Simulation summary

| Compound | Symmetry | System | Functional | Remark | Activation energy for vacancy-mediated diffusion at equilibrium, referenced to the most stable site [eV] |
|---|---|---|---|---|---|
| tungsten (W) | Pm3̄n | Be solute | PBEsol on r²SCAN geometries | the same calculation in r2SCAN missed its lab check on differences between solutes | 6.19 |